When the decomposition of surface-bound CH₂CHOH to surface-bound CH₂COH and hydrogen adatom on Ni(111) is calculated with rev-vdW-DF2 (remark: this method missed its lab check), the activation energy from the adsorbed reactant is 0.49 eV and the transition-state energy relative to the gas-phase reactant is -0.58 eV.

We ran rev-vdW-DF2 on the reaction NH3* → NH2* + H* on Cu(111) (remark: this method missed its lab check) and found that its activation energy from the adsorbed reactant is 1.65 eV and its transition-state energy relative to the gas-phase reactant is 0.97 eV.

We ran r2SCAN+rVV10//rev-vdW-DF2 on the reaction Al(acac)I* → AlI* + acac* on Al/Co-terminated CoAl(110) (acac: acetylacetonate) (remark: the same calculation in rev-vdW-DF2 missed its lab check; a pose with a barely broken bond is lower; the saddle has no imaginary mode on a rigid slab; DFT didn't follow the whole path; the slab's lower magnetic state isn't used) and found that its activation energy from the adsorbed reactant is 0.95 eV.

When the H-elimination step cyclo[C(CH₂CH₃)CHCH(O)CHCH]* → cyclo[C(CHCH₃)CHCH(O)CHCH]* + H* on an Ru(101̄1) slab is calculated with RPBE//rev-vdW-DF2, the activation energy from the adsorbed reactant is 0.25 eV.

We ran RPBE//rev-vdW-DF2 on the surface reaction cyclo[CH₂CH₂CH₂CH₂CH]* → cyclo[CH₂CH₂CH₂CHCH]* + H* on a C54-TiSi₂(111) surface terminated by Si and found that its activation energy from the adsorbed reactant is 1.31 eV.

When the decomposition of surface-bound Mo(OH)Cl₄ to surface-bound MoOCl₄ and hydrogen adatom on Mo(111) is calculated with r2SCAN+rVV10//rev-vdW-DF2 (remark: the same calculation in rev-vdW-DF2 missed its lab check; only an estimate, as no saddle converged; a reactant or product has no intact minimum; further bonds break past the saddle), the activation energy from the adsorbed reactant is 1.43 eV.

We ran r2SCAN+rVV10//rev-vdW-DF2 on the reaction EtCpH* → (EtCp)* + H* on Si-terminated IrSi(011) (axes b < a < c) (EtCpH: 1-ethylcyclopentadiene) (remark: the same calculation in rev-vdW-DF2 missed its lab check) and found that its activation energy from the adsorbed reactant is 0.72 eV and its transition-state energy relative to the gas-phase reactant is -1.66 eV.

We ran optB88-vdW//rev-vdW-DF2 on the reaction W((CH3)3CN)* → W(CH3C(CH2)(CH3)N)* + H* on W(110) (remark: the same calculation in rev-vdW-DF2 missed its lab check; a bond is so stretched that an adsorbate may be little more than its pieces; a ligand is bound by another atom than usual; the barrier may be far too high, as the path may not begin at the reactant's lowest pose) and found that its activation energy from the adsorbed reactant is 1.35 eV.

We ran r2SCAN+rVV10//rev-vdW-DF2 on the reaction Pt(CH3)(Cp)* → Pt(CH3)* + (Cp)* on Si-terminated PtSi(011) (axes b < a < c) (remark: the same calculation in rev-vdW-DF2 missed its lab check; the surface itself rearranges) and found that its activation energy from the adsorbed reactant is 0.51 eV.

We ran rev-vdW-DF2 on the reaction CH3CH2CH2CH3* → CH3CH2CH2CH2* + H* on Si-terminated ZrSi2(021) (axes c < a < b) (remark: this method missed its lab check; the barrier may be too low, as DFT didn't follow the whole path) and found that its activation energy from the adsorbed reactant is 1.29 eV and its transition-state energy relative to the gas-phase reactant is 0.93 eV.

When the dissociation of adsorbed Al(CH₃)₃ into adsorbed Al(CH₃)₂ and CH₃ on Cu-precovered, Al-terminated θ-CuAl₂(001) (21.9 Cu/nm²) (1.46 nm² cell) is calculated with RPBE//rev-vdW-DF2 (remark: the surface itself rearranges; the layer rearranges into a lower form than its reference; an adsorbed state may be short-lived; the layer has a lower arrangement that the search missed; the barrier may be too high, as the path starts above the reactants' lowest state; counts from the reactant's rearranged layer; the top may be too high, as its layer is in a higher form than the reactant's; the layer is metastable), the activation energy from the adsorbed reactant is 0.78 eV.

We ran RPBE//rev-vdW-DF2 on the surface reaction CH₃NHCH₂CH_ads → CH₃NCH₂CH_ads + H_ads on NiSi(111), Ni/Si termination (remark: the surface itself rearranges; the barrier may be far too high, as the path may not begin at the reactant's lowest pose) and found that its activation energy from the adsorbed reactant is 1.03 eV.